crystal  theory  E_inv (G0W0, negative for inverted bands) [eV]  class margin from G₀W₀ quasiparticle energies [eV]  lasting inversion energy E_inv at the G_0W_0 level [eV]
gray antimony (Sb)  G0W0@HSE06 with spin-orbit coupling  -1.60  0.38  0.00